transition-state theory on r2SCAN+rVV10 gives tricarbonyl(trimethylenemethane)ruthenium adsorbed on a full inhibitor layer of butanal (bound by butanal → C4H7O* + ½ H2; 3.8 per nm²), less one molecule per cell, on bare ruthenium(0001) (1.57 nm² surface unit cell, gas-phase pressure of 10 Pa) (remark: not checked against measurements; with estimated vibrations) a log10 of the equilibrium fractional coverage by the intact molecule, ignoring reactions (250 °C) of -8.3. transition-state theory on rev-vdW-DF2//r2SCAN+rVV10 gives tricarbonyl(cycloheptatriene)molybdenum adsorbed on a full inhibitor layer of acetic acid (bound by AcOH + NH2* → C2H3O2* + NH3; 4.3 per nm²) on a-Si3N4 with 4.3 NH2/nm² and 4.3 NH/nm² (1.16 nm² surface unit cell, gas-phase pressure of 10 Pa) (remark: not checked against measurements; one patch of a glass that a learned potential made; the slab has a lower form; with estimated vibrations) a log10 of the equilibrium fractional coverage by the intact molecule, ignoring reactions (250 °C) of -7.6. transition-state theory on r2SCAN+rVV10 predicts that RuO4 adsorbed on a full inhibitor layer of butylphosphonic acid (bound by BuPO3H2 + OH* → PC4H10O3* + H2O; 0.7 per nm²) on methylated amorphous SiO2 (a model of SiOCH), with 2.8 Si-CH3 and 1.4 OH per nm² (1.45 nm² cell, gas at 10 Pa) (remark: not checked against measurements; one patch of a glass that a learned potential made; the slab may have a lower form; with estimated vibrations) has a log10 of the equilibrium fractional coverage by the intact molecule, ignoring reactions (250 °C) of -8.1. transition-state theory on rev-vdW-DF2//r2SCAN+rVV10 predicts that (diethylamino)trimethylsilane adsorbed on bare tungsten(110) (1.13 nm² surface unit cell, gas-phase pressure of 10 Pa) (remark: this method missed its lab check on desorption) has a log10 of the equilibrium fractional coverage by the intact molecule, ignoring reactions (250 °C) of -6.2. transition-state theory on rev-vdW-DF2//r2SCAN+rVV10 gives Mo(CO)6 adsorbed on a full inhibitor layer of HCOOH (bound by HCOOH + OH* → CHO2* + H2O; 4.5 per nm²), less one molecule per cell, on a-Al2O3 with a surface OH coverage of 7.2 per nm² (1.11 nm² surface unit cell, gas-phase pressure of 10 Pa) (remark: not checked against measurements; one patch of a glass that a learned potential made; the slab has a lower form; with estimated vibrations) a log10 of the equilibrium fractional coverage by the intact molecule, ignoring reactions (250 °C) of -8.7.